First-principles data

Calculations on BeRh3Ca2 [R-3m, rhombohedral] with r2SCAN yield a magnetization M of 0.0 μB per atom. With r2SCAN+rVV10, we obtain for SnGa2BaSe6 [P1, triclinic] a magnetization M of 0.0 μB per atom.